Compound & Symmetry & Case & Functional & Remark & Result \\
\hline
Hg3S2Te & P3m1, no. 156 & - & DFT (PBEsol) & - & min. optical phonon freq. at Γ (imag. as negative) 16.24 cm-1 \\
ordered HgSe0.5Te0.5 & R3m, no. 160 & fixed Cd2SeTe cell & r2SCAN meta-GGA & - & min. optical phonon freq. at Γ (imag. as negative) 15.17 cm-1 \\
AlZnBO4 & I-4, no. 82 & -0.8% equibiaxial strain in (001) & r2SCAN meta-GGA & - & min. optical phonon freq. at Γ (imag. as negative) 186.8 cm-1; ε_∞ (isotropic average) 2.965; mean long-wavelength refractive index 1.722; optical birefringence (extraordinary minus ordinary) -0.002 \\
ordered In0.8Ga0.2Sb & Imm2, no. 44 & +2.4% equibiaxial strain in (001) & PET-OMAD-S (machine-learned potential) & - & min. optical phonon freq. at Γ (imag. as negative) 34.11 cm-1 \\
Cs2K2ZnP2 & R-3m & - & HSE06 hybrid DFT & - & min. optical phonon freq. at Γ (imag. as negative) 38.67 cm-1 \\
VSn2S5Se & P3m1 & - & rVV10 & - & min. optical phonon freq. at Γ (imag. as negative) -75.46 cm-1 \\
B20 MnSi & P213 & - & HSE06 hybrid DFT & doubtful & min. optical phonon freq. at Γ (imag. as negative) 153.8 cm-1 \\
Cd2SrRb2S4 & C2/m, no. 12 & -2% equibiaxial strain in (001) & DFT (PBEsol) & - & min. optical phonon freq. at Γ (imag. as negative) 49.08 cm-1; ε_∞ (isotropic average) 4.638; mean long-wavelength refractive index 2.154 \\
ordered Hf1.5Zr0.5Pd & P4mm, no. 99 & - & DFT (PBEsol) & - & min. optical phonon freq. at Γ (imag. as negative) 62.73 cm-1; phonon-induced electrical resistivity parallel to the basal plane at 300 K 16.65 micro-ohm cm; phonon-limited resistivity along the c axis at 300 K 23.06 micro-ohm cm; total EPC strength λ 0.348; mean free path of electrons at 300 K 8.301 nm \\
ordered In0.6Ga0.4P0.8Sb0.2 & R3m, no. 160 & +1.6% biaxial strain in (0001), no Poisson relaxation & DFT (PBEsol) & - & min. optical phonon freq. at Γ (imag. as negative) 29.45 cm-1 \\
VAg2PO6 & C2/m, no. 12 & pressure: 4 GPa & r2SCAN meta-GGA & - & min. optical phonon freq. at Γ (imag. as negative) 16.25 cm-1; ε_∞ (isotropic average) 4.795; mean long-wavelength refractive index 2.190 \\
Hg2CdS3 & Cc, no. 9 & - & r2SCAN meta-GGA & - & min. optical phonon freq. at Γ (imag. as negative) 21.55 cm-1 \\
MgCu2In2S5 & Cm & +4.5% biaxial strain in the (010) plane, other dimensions held & DFT (PBEsol) & - & min. optical phonon freq. at Γ (imag. as negative) 51.19 cm-1 \\
TiCu3LiTe4 & P-43m, no. 215 & +4.5% biaxial strain in (111), no Poisson relaxation & HSEsol+SOC & - & min. optical phonon freq. at Γ (imag. as negative) 59.48 cm-1 \\
ordered Mg0.75Zn0.25S0.5Se0.5 & R3m, no. 160 & - & DFT (PBEsol) & - & min. optical phonon freq. at Γ (imag. as negative) 38.15 cm-1; ε_∞ (isotropic average) 4.936; mean long-wavelength refractive index 2.222; optical birefringence (extraordinary minus ordinary) -0.031 \\
ordered Cs0.5Rb0.5BiS2 & C2, no. 5 & strained +2.4% in shear between [100] and [010] & r2SCAN meta-GGA & - & min. optical phonon freq. at Γ (imag. as negative) 31.33 cm-1 \\
AlV3C2 & P63/mmc, no. 194 & - & HSE06 hybrid DFT & - & min. optical phonon freq. at Γ (imag. as negative) 86.21 cm-1 \\
Sn2Au2La & P21/m, no. 11 & - & PET-OMat-S (machine-learned potential) & - & min. optical phonon freq. at Γ (imag. as negative) 23.48 cm-1 \\
WO2Cl2 & Pmc21 & -2% biaxial strain in the (100) plane & r2SCAN+rVV10 & - & min. optical phonon freq. at Γ (imag. as negative) 45.69 cm-1 \\
ordered Ge0.75Si0.25 & Pmma, no. 51 & - & DFT-LDA & - & min. optical phonon freq. at Γ (imag. as negative) 73.36 cm-1 \\
Ti2Cr & Cmcm & - & r2SCAN meta-GGA & - & min. optical phonon freq. at Γ (imag. as negative) 117.8 cm-1 \\
NaSc2BiO6 & R3 & at 4 GPa & optPBE-vdW & - & min. optical phonon freq. at Γ (imag. as negative) 150.5 cm-1 \\
InGa2P3 & Pmm2 & - & DFT (PBEsol) & - & min. optical phonon freq. at Γ (imag. as negative) 57.41 cm-1; mean κ_lat (T = 300 K) 38.89 W/(m·K); average lattice thermal conductivity of the isotopically pure crystal at 300 K 40.23 W/(m·K) \\
PtPdSr2 & R3m, no. 160 & fixed Sr2PdCu cell & PET-MAD-S 1.6 (machine-learned potential) & - & min. optical phonon freq. at Γ (imag. as negative) 63.02 cm-1 \\
Al2SrTe4 & I422, no. 97 & -2.25% biaxial strain in (001), no Poisson relaxation & r2SCAN meta-GGA & - & min. optical phonon freq. at Γ (imag. as negative) 40.85 cm-1; ε_∞ (isotropic average) 6.728; mean long-wavelength refractive index 2.594 \\
ZnCd3SSe2Te & Cm & - & HSE03 & - & min. optical phonon freq. at Γ (imag. as negative) 35.26 cm-1 \\
ordered InSe0.75S0.25 & R3m, no. 160 & ε = +1% along [11-20], all other strain components zero & MACE-MPA-0+D3(BJ) (machine-learned potential) & - & min. optical phonon freq. at Γ (imag. as negative) 17.09 cm-1 \\
CdMnV & I4mm, no. 107 & - & MACE-MPA-0 (machine-learned potential) & - & min. optical phonon freq. at Γ (imag. as negative) 114.5 cm-1 \\
B20 PtAl & P213 & +0.8% biaxial strain in the (111) plane & CHGNet 0.3.0 (machine-learned potential) & - & min. optical phonon freq. at Γ (imag. as negative) 55.03 cm-1 \\
Pt3Ru3MoTa & P-6m2, no. 187 & - & DFT (PBEsol) & - & min. optical phonon freq. at Γ (imag. as negative) 105.9 cm-1; phonon-induced electrical resistivity parallel to the basal plane at 300 K 23.45 micro-ohm cm; phonon-limited resistivity along the c axis at 300 K 16.27 micro-ohm cm; total EPC strength λ 0.325; mean free path of electrons at 300 K 8.237 nm \\
In2Si2S3O3 & P1 & +1% uniaxial strain along [001] & DFT (PBEsol) & - & min. optical phonon freq. at Γ (imag. as negative) 58.77 cm-1 \\
Co2RuScC & P4/mmm, no. 123 & -2% equibiaxial strain in (001) & r2SCAN meta-GGA & - & min. optical phonon freq. at Γ (imag. as negative) 137.4 cm-1 \\